Crystal; Symmetry; Case; Method; Remark; Total magnetization of the cell [μB]; Maximum local spin moment [μB]
Sc2ZnO4; Fd-3m; Cu substituting for Zn, 1 in 4; r²SCAN+D3(BJ)-ATM; -; 1; 0.721
Ag3PtF7; Cm; neutral vacancy on the fluorine sublattice (site 2 of 5), 33-atom host supercell; r2SCAN meta-GGA; -; 1; 0.441
NiBi2F8; -; neutral vacancy on the fluorine sublattice (next to 2 Ni) in a sheet, 33-atom host supercell; r2SCAN meta-GGA; -; 5; 1.745
fergusonite YTaO4; C2/c; tin at the yttrium position, sublattice concentration 1/4; DFT-LDA; doubtful; 0.000; 0.000
RbKFe2Se4; C2; phosphorus at the selenium position (5-fold site), sublattice concentration 1/16; WC; -; 0.998; 3.077
Y4Sc3InN8; P2/m; neutral Sc vacancy (site 1 of 2), 32-atom cell; DFT (PBEsol); doubtful: the moment doesn't fit the electron count, so bands are partly filled on this k-mesh; 2.172; 0.250
LiF2H; R-3m; neutral vacancy on the fluorine sublattice, 32-atom host supercell; MS2; -; 1; 0.220
Rb2MnSe2; Ibam; neutral rubidium self-interstitial, 30-atom host supercell; DFT (PBEsol); not the ground state; 29; 4.168
delafossite YCuO2; R-3m; titanium at the yttrium position, sublattice concentration 1/7; PBEsol+U; -; 1; 0.897
Li2PdBr6; P-31m; neutral Br vacancy, 27-atom cell; TASK; -; 1; 0.463
Li6CoO4; P42/nmc; Zn substituting for Li (site 2 of 2), 1 in 24; Hartree-Fock; -; 11; 2.777
RbScO2; I-42d; titanium at the scandium position, sublattice concentration 1/8; r²SCAN+rVV10; -; 1; 0.523